Q: What does r2SCAN+rVV10 give for Sc4SeS3Te2 in Cm?
A: The volume is 24.3 Å³/atom.

Q: What does SCAN+rVV10 give for a neutral Ge vacancy in Mn5FeGe3 in P63/mcm (36-atom cell)?
A: The DOS near E<sub>F</sub> (about ±0.4 eV) is 0.615 states/eV per atom, the near-E<sub>F</sub> spin polarization is -39.19 %, the total spin magnetic moment of the cell is 79.13 μB and the maximum atom-resolved spin moment is 3.644 μB.

Q: What does DFT-r2SCAN give for Ga-site Sb (site 1 of 2) in alpha′-Ga<sub>2</sub>S<sub>3</sub> in Cc, monoclinic (1 in 24)?
A: The substitution energy E<sub>sub</sub> is 2.42 eV.

Task: estimate the DFT-r2SCAN result for the CuGeAsS (11-20) surface in R3m, rhombohedral (7.6 Å film).
Answer: mean distance to the closest neighbouring atom 2.271 Å, film thickness t from the outermost nuclear positions 6.242 Å and shortest nearest-neighbor distance 2.172 Å

Q: What does DFT-r2SCAN give for CaEuPBr in P2/m?
A: The enthalpy of formation is -1.85 eV atom⁻¹.

Q: What does DFT-HSE06 give for As substituting for N in La6Sn2NO in Fm-3m (1 in 4) (remark: doubtful)?
A: The substitution energy E<sub>sub</sub> is 2.05 eV.

Task: estimate the DFT-PBEsol result for Pt-site Ca (4-fold site) in Pt<sub>2</sub>Si in P31m, trigonal (1 in 18).
Answer: DOS near E<sub>F</sub> (about ±0.4 eV) 0.301 states/eV per atom

Q: What does DFT-r2SCAN give for the ordered Mn<sub>2</sub>Ga<sub>0.5</sub>Al<sub>2.5</sub> (100) surface in C2/m, monoclinic (17.7 Å film)?
A: The DOS near E<sub>F</sub> (about ±0.2 eV) is 0.453 states/eV per atom, the near-E<sub>F</sub> spin polarization is -27.99 % and the maximum atom-resolved spin moment is 4.046 μB.

Task: estimate the DFT-r2SCAN result for Se substituting for S in Sc2BiS in R-3m (1 in 7).
Answer: a 3.922 Å, lattice constant c 19.98 Å, avg. dopant–NN distance (6 neighbors) 2.773 Å and atomic volume change ΔΩ/Ω<sub>0</sub> 1.038 %

Task: estimate the DFT-PBEsol result for As-site P (4-fold site) in LaIrRhAs<sub>2</sub> in Cmme, orthorhombic (1 in 12).
Answer: substitution energy E<sub>sub</sub> -0.75 eV

Q: What does PBEsol+D3 give for the (001) surface of CsHg2GaTe4 in I222 (4.7 Å film)?
A: The calculated band gap is 2.00 eV.

Q: What does DFT-HSE06 give for a (100) film of Fe4Pt2Pd2Ni (about 11 Å thick (on the ordered crystal's own axes))?
A: The magnetic moment is 1.75 μB per atom.

Task: estimate the DFT-HSE06 result for Sc-site Se in cubic ScN (1 in 27).
Answer: substitution energy E<sub>sub</sub> 8.67 eV

Task: estimate the DFT-r2SCAN result for Cu-site Ag in quadruple perovskite SrFe<sub>4</sub>Cu<sub>3</sub>O<sub>12</sub> in Im-3, cubic (1 in 6) (remark: doubtful).
Answer: DOS near E<sub>F</sub> (about ±0.4 eV) 0.249 states/eV per atom, near-E<sub>F</sub> spin polarization 10.13 %, total spin magnetic moment of the cell 27.07 μB and maximum atom-resolved spin moment 3.314 μB

Q: What does r2SCAN+rVV10 give for the SrPS<sub>4</sub> (010) surface in P-1, triclinic (12.7 Å film)?
A: The ionization potential is 6.71 eV.

Task: estimate the r2SCAN+D3(BJ) result for a neutral Ga monovacancy (site 6 of 6) in ordered Ga<sub>0.75</sub>Al<sub>0.25</sub>P in P3m1, trigonal (48-atom cell) (remark: doubtful).
Answer: calculated maximum bandgap in the neighbourhood of the Fermi energy 1.043 eV